Simulation summary

| compound | space group | functional | result |
|---|---|---|---|
| LaTlSTe | R3m | HSE | theoretical band gap Eg 2.17 eV |
| Ag3AsSe4 | P-43m | sX-LDA | near-Fermi-level density of states (DOS, window half-width ≈ 0.2 eV) 0.256 states/eV per atom |
| FeNiP | P-62m | SevenNet-0 (machine-learned potential) | average volume per atom 10.9 Å^3/atom |
| Li3SbSe4 | I-42m | vdW-DF3-opt2 | average volume per atom 25.0 Å^3/atom |